Calculated properties

At the HSE06+D3 level, Sn2PtS6 (space group C2/m) (-1% biaxial strain in the (001) plane) shows a calculated band-gap energy of 2.3 eV.
According to GW (G0W0@r²SCAN), Pb3CdS2Se2 (space group No. 160) ((11-20) in-plane biaxial strain of -2.25%) has a calculated band-gap energy of 1.0 eV.
At the r²SCAN+D3(BJ) level, ordered MoS1.75Te0.25 (space group No. 156) (remark: doubtful: the gap is so narrow that the bands may be crossed or inverted) shows a calculated band-gap energy of 0.0 eV.
According to BEEF-vdW, Ti2MoC2 (space group No. 187) has a calculated band-gap energy of 0.0 eV.
According to HSE06, Rb2GeBr4 (space group I4/mmm) has a calculated band-gap energy of 1.7 eV.
At the PBE0 level, MgPb3Sn2S6 (space group P3m1) (-1.5% biaxial strain in the (0001) plane) (remark: doubtful: the step to a band edge, which was taken from another method's bands, may not hold here) shows a calculated band-gap energy of 0.6 eV.
According to PBEsol+DMFT, Nb3Cr8Zn (space group No. 156) has a calculated band-gap energy of 0.0 eV.
At the GLLB-SC level, helium (space group No. 229) shows a calculated band-gap energy of 30.0 eV.
According to HSE06, La3Pt2CuIn3 (space group No. 189) has a calculated band-gap energy of 0.0 eV.
According to LDA, ZrSiS4 (space group No. 88) has a calculated band-gap energy of 0.4 eV.
According to LC-ωPBE, Sr3NiO4 (space group No. 221) (remark: not the ground state) has a calculated band-gap energy of 7.4 eV.
According to PBEsol, MoWIr4Si2 (space group No. 123) has a calculated band-gap energy of 0.0 eV.
At the LDA level, C2H6N4Se2 (space group No. 14) (+1.5% biaxial strain parallel to (001), zero out-of-plane strain) shows a calculated band-gap energy of 1.3 eV.
At the optB88-vdW level, Ni3Te4 (space group No. 166) shows a calculated band-gap energy of 0.0 eV.
According to HSEsol, Ag4AlSnSb2 (space group No. 115) has a calculated band-gap energy of 0.0 eV.
At the PBE0 level, cubic indium digermanate shows a calculated band-gap energy of 3.9 eV. When In2Ge2O7 (C2/m) is measured, the band gap is 4.43 eV.